Calculated properties

Ca<sub>3</sub>BSbO<sub>3</sub> (space group P6<sub>3</sub>/mmc, hexagonal), P replacing O, 1 in 18
functional: LDA
remark: doubtful
net spin magnetic moment per cell: 0.000 Bohr magnetons
largest on-site spin moment: 0.000 Bohr magnetons

Ca6IrAg5 (space group C2/m), Pd substituting for Ag (next to 8 Ca), 1 in 15
functional: r²SCAN
unit cell dimension a: 5.107 angstrom
unit cell dimension b: 15.30 angstrom
unit cell dimension c: 7.292 angstrom
⟨d<sub>NN</sub>⟩ (dopant site, 8-fold coordination): 3.078 angstrom
relative change in volume per atom: -0.784 %

SrSiO3 (space group Pm-3m), S substituting for O, 1 in 24
functional: r2SCAN+D3(BJ)
substitution energy: 5.71 eV

Zn<sub>7</sub>S<sub>5</sub>Te<sub>2</sub> (space group P1, triclinic), As replacing S (site 3 of 5), 1 in 10
functional: PET-OMAD-S+D3(BJ) (machine-learned potential)
substitution energy: 2.26 eV

NiPtTe<sub>10</sub> (space group C2/m, monoclinic)
functional: SevenNet-l3i5 (machine-learned potential)
VRH shear modulus G: 9.36 GPa
Hill-averaged Young's modulus: 23.30 GPa
highest Gamma-point phonon wavenumber of the calculated cell: 208.2 1/cm
energy relative to the composition-weighted average of PtTe<sub>5</sub> and NiTe<sub>5</sub> in their P2/m forms: 3.022 meV per atom
ν<sub>H</sub>: 0.245
longitudinal sound velocity v<sub>l</sub> (polycrystalline): 1.972 km/s

Sc<sub>6</sub>Se<sub>5</sub>S (space group C2/m, monoclinic), (010) slab, 11.4 Å film
functional: r2SCAN+D3(BJ)
density of states N(E) averaged over approximately E<sub>F</sub> ± 0.2 eV: 0.315 states/eV per atom

NbRh<sub>2</sub>Pd (space group P4/mmm, tetragonal)
functional: HSE06
density of states N(E) averaged over approximately E<sub>F</sub> ± 0.4 eV: 0.500 states/eV per atom

ordered PtS<sub>0.25</sub>SeTe<sub>0.75</sub> (space group P1, triclinic), Bi replacing Se (site 4 of 4), 1 in 8
functional: rVV10
unit cell dimension a: 3.942 angstrom
unit cell dimension b: 6.785 angstrom
unit cell dimension c: 11.46 angstrom
⟨d<sub>NN</sub>⟩ (dopant site, 3-fold coordination): 2.797 angstrom
relative change in volume per atom: 1.360 %

CaZr5N6, (010) film, about 15 Å thick ({110} on the underlying cubic axes)
functional: PBEsol
density of states N(E) averaged over approximately E<sub>F</sub> ± 0.2 eV: 0.318 states/eV per atom

Sc4Ir2Pt (space group R-3m), (10-11) surface, 7.7 Å film
functional: r²SCAN
vacuum work function: 2.87 eV

monoclinic ZnMoO<sub>4</sub>, Ti replacing Zn, 1 in 4
functional: BEEF-vdW
remark: doubtful: the moment doesn't fit the electron count, so bands are partly filled on this k-mesh
net spin magnetic moment per cell: 1.015 Bohr magnetons
largest on-site spin moment: 0.693 Bohr magnetons

Ti<sub>5</sub>NbC<sub>3</sub> (space group C2/m, monoclinic), Hf replacing Ti (site 2 of 4), 1 in 20
functional: r2SCAN+SOC
density of states N(E) averaged over approximately E<sub>F</sub> ± 0.4 eV: 0.560 states/eV per atom